At the DFT-r2SCAN level, monoclinic Ga5Au (#12) shows an enthalpy of formation of 0.0 eV atom⁻¹.
According to DFT-r2SCAN, LaRhCuSn2 (P21/m) has an enthalpy of formation of -0.7 eV atom⁻¹.
According to r2SCAN+rVV10, monoclinic GeSbSe (#12) has an enthalpy of formation of -0.1 eV atom⁻¹.
At the DFT-r2SCAN level, tetragonal Ir2CrTi3 (#123) shows an enthalpy of formation of -0.7 eV atom⁻¹.
According to DFT-r2SCAN, orthorhombic Zr2LaLiN4 (#63) has an enthalpy of formation of -1.7 eV atom⁻¹.
At the r2SCAN+rVV10 level, monoclinic SrAg2Rb2Cl6 (#12) shows an enthalpy of formation of -1.8 eV atom⁻¹.
At the DFT-r2SCAN level, orthorhombic CuCeSrSeS2 (#63) shows an enthalpy of formation of -1.9 eV atom⁻¹.
According to r2SCAN+rVV10, orthorhombic InSrTl2Cl5 (#36) has an enthalpy of formation of -1.6 eV atom⁻¹.